First-principles data

zeta-niobia, Znᵢ defect; HSE (remark: a lower state may be missing; the host's gap is unsure; this method missed its lab check); (2+/1+) CTL above the VBM: 3.81 eV; (2+/1+) CTL below the CBM: 0.36 eV
Mn_Hf in free-standing monolayer 1T-HfS₂; HSE (remark: the defect holds the carrier little better than the perfect sheet does; one charge is never the lowest in HSE06 (negative U); such values missed their lab check); (1+/0) CTL above the VBM: -0.36 eV; donor ionization energy (1+/0): 2.54 eV; (+1/0) charge transition level relative to the vacuum level: -7.42 eV
m-hafnium dioxide, Hg(Hf) defect, overall spin moment 1 μB when the defect charge is -3, 0 μB when it is -4, metastable arrangement when it is -3; HISS (remark: one charge is never the lowest (negative U); it has rearranged away from the named sites; this method missed its lab check); (3-/4-) CTL above the VBM: 4.60 eV; (3-/4-) CTL below the CBM: 1.98 eV
Co substituting for W adjacent to V_S in free-standing monolayer 2H-WS₂; r2SCAN+rVV10 with spin–orbit coupling (remark: such values missed their lab check); (1-/2-) CTL above the VBM: 2.44 eV; (1-/2-) CTL below the CBM: -0.73 eV; (-1/-2) charge transition level relative to the vacuum level: -3.29 eV
interstitial Li atom in porous organosilicate glass (SiCOH) with two methyls per three Si atoms, averaged over the lowest-energy site in each cell; PBEsol on r2SCAN geometries (remark: not checked against measurements; the glass is a bond-switching model); (1+/0) CTL above the VBM: 5.19 eV
ordered Hf₀.₅Zr₀.₅O₂ (space group Pc, no. 7), Ag(Hf) defect, ordered alloy, ground-state structure in each charge state; DD-r2SCAN (remark: not checked against measurements); (1-/2-) CTL above the VBM: 2.09 eV; ∂(ε(-1/-2) − E_VBM)/∂P: 32 meV/GPa; pressure coefficient of the (-1/-2) transition level relative to the conduction band, as depth below the CBM: -18 meV/GPa
titanium adatom on free-standing monolayer hexagonal BN; r2SCAN+rVV10 with spin–orbit coupling (remark: such values missed their lab check); (2+/1+) CTL above the VBM: -1.64 eV; (+2/+1) charge transition level relative to the vacuum level: -7.68 eV; (1+/0) CTL above the VBM: 1.83 eV; (+1/0) charge transition level relative to the vacuum level: -4.21 eV
wurtzite beryllium monoxide (space group P6₃mc, no. 186), Va(O) defect, most favourable atomic arrangement for each defect charge; DD-r2SCAN (remark: not checked against measurements); (1+/0) CTL above the VBM: 5.32 eV; ∂(ε(+1/0) − E_VBM)/∂P: -21 meV/GPa; pressure coefficient of the (+1/0) transition level relative to the conduction band, as depth below the CBM: 72 meV/GPa
InGaZnO4 (space group P2/m), Mg on Zn's site next to interstitial O, with its cations ordered, in its lowest form at each charge; DD-r2SCAN (remark: the pair may not be bound; not checked against measurements); (0/2-) CTL above the VBM: 3.17 eV; ∂(ε(0/-2) − E_VBM)/∂P: -9 meV/GPa; pressure coefficient of the (0/-2) transition level relative to the conduction band, as depth below the CBM: 32 meV/GPa
rhombohedral yttrium oxide fluoride (space group R-3m, no. 166), Ta(Y) defect; HSE (remark: spin-orbit coupling matters here, and is left out; less sure for a partly filled d or f shell; the host's gap may be too narrow); (2+/1+) CTL above the VBM: 4.60 eV; (2+/1+) CTL below the CBM: 2.03 eV; (1+/0) CTL above the VBM: 5.10 eV; donor ionization energy (1+/0): 1.53 eV
zirconium oxide (ZrO₂) (space group P4₂/nmc, no. 137), Agᵢ defect; G0W0@r2SCAN + r2SCAN relaxation energies (remark: a lower state may be missing; less sure for a partly filled d or f shell; a charge may not be stable; the host's gap may be too narrow; not converged with the cell's size; not checked against measurements); (3+/2+) CTL above the VBM: 1.30 eV; (2+/1+) CTL above the VBM: 1.25 eV
aluminium nitride (AlN), H(N) defect; G0W0@r2SCAN + r2SCAN relaxation energies (remark: the host's gap may be too narrow; not converged with the cell's size; not checked against measurements); (2+/0) CTL above the VBM: 3.54 eV; acceptor ionization energy (0/1-): 5.30 eV
4H-carborundum, Mo(C) defect, site 2b, first coordination shell 4 × Si, average site–Si distance 1.88 Å; DD-RSH-CAM (remark: less sure for a partly filled d or f shell); (3+/2+) CTL above the VBM: 0.57 eV; (3+/2+) CTL below the CBM: 2.76 eV; (2+/1+) CTL above the VBM: 1.37 eV; (2+/1+) CTL below the CBM: 1.96 eV; (1+/0) CTL above the VBM: 1.84 eV; donor ionization energy (1+/0): 1.50 eV
Fe interstitial impurity inside a free-standing trigonal-prismatic (2H) WSe₂ monolayer; dielectric-dependent range-separated hybrid r2SCAN (remark: the same atoms are lower as another defect; such values missed their lab check); (2+/1+) CTL above the VBM: -0.14 eV; (2+/1+) CTL below the CBM: 2.72 eV; (+2/+1) charge transition level relative to the vacuum level: -5.91 eV; (1+/0) CTL above the VBM: 0.94 eV; donor ionization energy (1+/0): 1.64 eV; (+1/0) charge transition level relative to the vacuum level: -4.83 eV
adsorbed H atom on suspended single-layer penta-PdSe₂; r2SCAN+rVV10 (remark: such values missed their lab check); (1+/0) CTL above the VBM: 0.28 eV; donor ionization energy (1+/0): 1.33 eV; (+1/0) charge transition level relative to the vacuum level: -5.34 eV; acceptor ionization energy (0/1-): 1.04 eV; (0/1-) CTL below the CBM: 0.57 eV; (0/-1) charge transition level relative to the vacuum level: -4.57 eV
zinc-blende SiGe (space group F-43m), vacancy of Ge next to interstitial F, an ordered alloy, net spin 0 μB at charge +1 and 1 μB at charge 0; HISS (remark: the same atoms are lower as another defect; one charge is never the lowest (negative U); this method missed its lab check); (1+/0) CTL above the VBM: 0.25 eV; donor ionization energy (1+/0): 1.11 eV
zinc-blende InSb (space group F-43m), As on In's site; HSE (remark: an unsure finite-size correction; a charge may not be stable; a lower state may be missing; spin-orbit coupling matters here, and is left out; this method missed its lab check); (2+/1+) CTL above the VBM: 0.03 eV; (2+/1+) CTL below the CBM: 0.33 eV
β-trisilicon tetranitride (space group P6₃/m, no. 176), Ir(Si) defect, total magnetization (μB): 2 for q = -1, 1 for q = -2; HSE (remark: the spin is unsure); (1-/2-) CTL above the VBM: 3.96 eV; (1-/2-) CTL below the CBM: 1.81 eV
diamond cubic Si (space group Fd-3m), Ir on Si's site; HSE (remark: spin-orbit coupling matters here, and is left out; less sure for a partly filled d or f shell); (1+/0) CTL above the VBM: 0.55 eV; donor ionization energy (1+/0): 0.59 eV [measured: Si (Fd-3m): defect level below the conduction band = 0.62 eV (for Ir, donor, substitutional, DLTS)]
zinc telluride (ZnTe), Cr(Zn) defect; HSE (remark: spin-orbit coupling matters here, and is left out; less sure for a partly filled d or f shell; a charge may not be stable; this method missed its lab check); (1+/0) CTL above the VBM: 0.08 eV; donor ionization energy (1+/0): 2.25 eV
Fe on S's site in free-standing monolayer 2H-MoS2; HSE (remark: such values missed their lab check); (1+/0) CTL above the VBM: 0.84 eV; donor ionization energy (1+/0): 1.39 eV; (+1/0) charge transition level relative to the vacuum level: -5.54 eV; acceptor ionization energy (0/1-): 1.81 eV; (0/1-) CTL below the CBM: 0.42 eV; (0/-1) charge transition level relative to the vacuum level: -4.57 eV
α-aluminium oxide, Moᵢ defect; DD-RSH-CAM (remark: a lower state may be missing; less sure for a partly filled d or f shell; an unsure finite-size correction; the carriers may be the host's own; a charge may not be stable; the host's gap may be too wide; the guest may have taken a host atom's site; this method missed its lab check); (6+/5+) CTL above the VBM: 1.33 eV; (6+/5+) CTL below the CBM: 8.65 eV
single H atom adsorbed on free-standing puckered SnS monolayer; r2SCAN+rVV10 (remark: one charge is never the lowest in HSE06 (negative U); such values missed their lab check); (1+/0) CTL above the VBM: 1.14 eV; donor ionization energy (1+/0): 0.73 eV; (+1/0) charge transition level relative to the vacuum level: -3.81 eV; acceptor ionization energy (0/1-): 0.84 eV; (0/1-) CTL below the CBM: 1.03 eV; (0/-1) charge transition level relative to the vacuum level: -4.12 eV
Y on Mo's site in free-standing monolayer 2H-MoTe2; r2SCAN+rVV10 (remark: such values missed their lab check); acceptor ionization energy (0/1-): 0.57 eV; (0/1-) CTL below the CBM: 0.60 eV; (0/-1) charge transition level relative to the vacuum level: -4.50 eV; (1-/2-) CTL above the VBM: 1.23 eV; (1-/2-) CTL below the CBM: -0.05 eV; (-1/-2) charge transition level relative to the vacuum level: -3.85 eV